Calculated properties

rhombohedral InCdPSe (R3m) / r2SCAN / lattice thermal conductivity in its best direction at 300 K by the Boltzmann equation in r2SCAN 10.99 W/(m K) / rise in the lattice thermal conductivity in r2SCAN at 300 K with one isotope of each element 1.66 %
orthorhombic LaOS (Cmce) / r2SCAN / lattice thermal conductivity in its best direction at 300 K by the Boltzmann equation in r2SCAN 7.05 W/(m K)
monoclinic Sn2Zn2As3P (C2) / r²SCAN+rVV10 / lattice thermal conductivity in its best direction at 300 K by the Boltzmann equation in r2SCAN 19.40 W/(m K)
monoclinic FeAsSe (P21/c) / r²SCAN+rVV10 / lattice thermal conductivity in its best direction at 300 K by the Boltzmann equation in r2SCAN 28.47 W/(m K) / rise in the lattice thermal conductivity in r2SCAN with dispersion forces at 300 K with one isotope of each element 6.9 %
Zn3InAlO6 (R3m) / r2SCAN / lattice thermal conductivity in its best direction at 300 K by the Boltzmann equation in r2SCAN 30.55 W/(m K)
GaNaGe2O6 pyroxene / r2SCAN / lattice thermal conductivity in its best direction at 300 K by the Boltzmann equation in r2SCAN 4.68 W/(m K) / rise in the lattice thermal conductivity in r2SCAN at 300 K with one isotope of each element 0.37 %
SnSeS (P3m1) / r²SCAN+rVV10 / lattice thermal conductivity in its best direction at 300 K by the Boltzmann equation in r2SCAN 11.94 W/(m K)
chalcopyrite copper gallium telluride, temperature: 300 / r²SCAN+rVV10 / lattice thermal conductivity in its best direction at 300 K by the Boltzmann equation in r2SCAN 13.22 W/(m K) / mean lattice thermal conductivity with one isotope of each element at 300 K by the Boltzmann equation in r2SCAN 13.47 W/(m K) / share of the heat-carrying phonons' scattering that is by four-phonon collisions at 300 K by the Boltzmann equation in r2SCAN 15.7 % / free path beyond which half of the heat is carried at 300 K by the Boltzmann equation in r2SCAN 199.9 nm / lattice thermal conductivity along a at 300 K by the Boltzmann equation in r2SCAN 13.22 W/(m K) / lattice thermal conductivity along b at 300 K by the Boltzmann equation in r2SCAN 13.22 W/(m K) [expt.: thermal conductivity = 0.064 W/(cm K), or 6.4 W/(m K) (chalcopyrite)]
Na3AlP2 (Ibam) / r2SCAN / lattice thermal conductivity in its best direction at 300 K by the Boltzmann equation in r2SCAN 1.97 W/(m K)
hexagonal DyCsS2 (P63/mmc) / r2SCAN / lattice thermal conductivity in its best direction at 300 K by the Boltzmann equation in r2SCAN 4.36 W/(m K)
tetragonal GaInAg2Se4 (I-4) / r2SCAN / lattice thermal conductivity in its best direction at 300 K by the Boltzmann equation in r2SCAN 0.70 W/(m K)
TbSbO4 (P-1) / r2SCAN / lattice thermal conductivity in its best direction at 300 K by the Boltzmann equation in r2SCAN 6.13 W/(m K)
Cd2SnSiAs4 (I-4) / r2SCAN / lattice thermal conductivity in its best direction at 300 K by the Boltzmann equation in r2SCAN 6.31 W/(m K)
orthorhombic KSb3O4Cl2 (Amm2) / r²SCAN+rVV10 / lattice thermal conductivity in its best direction at 300 K by the Boltzmann equation in r2SCAN 3.38 W/(m K)
monoclinic InSc3S6 (C2/c), temperature: 300 / r²SCAN+rVV10 / lattice thermal conductivity in its best direction at 300 K by the Boltzmann equation in r2SCAN 2.76 W/(m K) / mean lattice thermal conductivity with one isotope of each element at 300 K by the Boltzmann equation in r2SCAN 2.54 W/(m K) / share of the heat-carrying phonons' scattering that is by four-phonon collisions at 300 K by the Boltzmann equation in r2SCAN 6.7 % / free path beyond which half of the heat is carried at 300 K by the Boltzmann equation in r2SCAN 39.3 nm / lattice thermal conductivity along a at 300 K by the Boltzmann equation in r2SCAN 2.40 W/(m K) / lattice thermal conductivity along b at 300 K by the Boltzmann equation in r2SCAN 2.51 W/(m K)
monoclinic SnCs2Se3 (C2/m) / r2SCAN / lattice thermal conductivity in its best direction at 300 K by the Boltzmann equation in r2SCAN 0.34 W/(m K)
orthorhombic aluminum tetraoxycarbide (Cmc21) / r2SCAN / lattice thermal conductivity in its best direction at 300 K by the Boltzmann equation in r2SCAN 59.76 W/(m K)
rhombohedral bismuth(III) telluride (R-3m) / r²SCAN+rVV10 / lattice thermal conductivity in its best direction at 300 K by the Boltzmann equation in r2SCAN 2.21 W/(m K)
trigonal CdMg2O3 (P-3m1) / r2SCAN / lattice thermal conductivity in its best direction at 300 K by the Boltzmann equation in r2SCAN 11.67 W/(m K)
tetragonal Sn2HgMgP4 (I-4) / r²SCAN+rVV10 / lattice thermal conductivity in its best direction at 300 K by the Boltzmann equation in r2SCAN 4.81 W/(m K)
SrLa2O4 (Fd-3m) / r2SCAN / lattice thermal conductivity in its best direction at 300 K by the Boltzmann equation in r2SCAN 7.95 W/(m K)
SrLaTa2O3N3 (P1) / r2SCAN / lattice thermal conductivity in its best direction at 300 K by the Boltzmann equation in r2SCAN 2.85 W/(m K)